First-principles data

At the DFT (PBEsol) level, perovskite-phase SrTiO3 with Ba occupying 1 of the Sr sites and Zr occupying 1 of the Ti sites in 8 formula units (1 SQS cell, stress = 0) (remark: not checked against measurements) shows an energy with respect to 0.875 SrTiO3 + 0.125 BaZrO3 in their perovskite phases of 66.1 meV per formula unit.